Computed values

At the DFT-r2SCAN level, GaInO<sub>3</sub> (R3m) shows a calculated smallest direct gap of 1.292 eV. In the lab, GaInO3 (β-Ga2O3 type, C2/m) shows a band gap of 3.3 eV (approximate).
According to DFT-HSE06, LiVSe<sub>2</sub> (R3m) has a lattice parameter along the a axis of 3.375 Å, a c of 20.12 Å, a mass density of 5.415 g/cc, an avg. NN distance r<sub>NN</sub> of 2.516 Å, a minimum distance from V to its nearest neighbors of 2.481 Å and a longest center-to-vertex distance in the V coordination polyhedron of 2.488 Å.
According to DFT-PBEsol, UNiSb<sub>2</sub> (P4/nmm) (remark: not the ground state) has a net magnetic moment μ of 0.41 μ_B/atom.
At the DFT-HSE06 level, Ta<sub>3</sub>Zr<sub>2</sub>Fe<sub>2</sub> (C2/m) (-2.4% biaxial strain in the (001) plane) shows a calculated E<sub>gap</sub> of 0.00 eV.
According to HSE06@PBE, RbGaHf<sub>2</sub>O<sub>6</sub> (P4/mmm) (+4.5% biaxial strain in the (110) plane, other dimensions held) has a calculated smallest direct gap of 3.327 eV.
At the DFT-r2SCAN level, Ba<sub>2</sub>CaAu (Pmmn) shows a mean density of states in a window of roughly ±0.2 eV centred on E<sub>F</sub> of 1.159 states/eV per atom.
According to DFT-HSE06, YScO4 (Cm) (+1% biaxial strain in the (001) plane) has a lattice parameter along the a axis of 6.758 Å, a lattice constant b of 3.579 Å, a c of 5.889 Å, a mass density of 4.638 g/cc, an avg. NN distance r<sub>NN</sub> of 1.916 Å and a minimum distance from O to its nearest neighbors of 1.447 Å.
According to PET-OMat-S (machine-learned potential), Ta<sub>2</sub>W<sub>4</sub>Mo (R-3m) (+2.4% uniaxial strain along [0001]) has a strain energy per atom of 6.921 meV/atom and a σ (uniaxial, tension positive) of 5.476 GPa.
At the DFT-HSE06 level, Ag<sub>2</sub>PdO<sub>2</sub> (Immm) (-2% biaxial strain in the (010) plane) shows a calculated smallest direct gap of 2.144 eV.
According to HSE06+D3(BJ), auric chloride (AuCl<sub>3</sub>) (P2<sub>1</sub>/c) (+2.25% biaxial strain in the (001) plane) has an optical absorption threshold at 10 per micron of 2.829 eV, a R at 589 nm of 16.18 %, a refractive index at 589 nm of 2.346, an Im(ñ) at 589 nm of 0.000, a refractive index at 193 nm of 0.923 and an Im(ñ) at 193 nm of 0.186.
According to DFT-r2SCAN, In<sub>4</sub>AlP<sub>4</sub>Sb (Imm2) (+3% biaxial strain in the (001) plane, other dimensions held) (remark: doubtful) has an Im(ñ) at 589 nm of 0.545.
At the DFT-PBEsol level, MgMnCo<sub>2</sub> (R-3m) (on the lattice of MgMnRh2) (remark: doubtful) shows a mean density of states in a window of roughly ±0.4 eV centred on E<sub>F</sub> of 1.276 states/eV per atom, a polycrystalline shear modulus in the Voigt-Reuss-Hill approximation of 43.63 GPa, an isotropic Young's modulus in the Voigt–Reuss–Hill (VRH) scheme of 106.1 GPa, a C<sub>11</sub> of 129.7 GPa, a C<sub>12</sub> of 39.71 GPa and a C<sub>13</sub> of 17.99 GPa.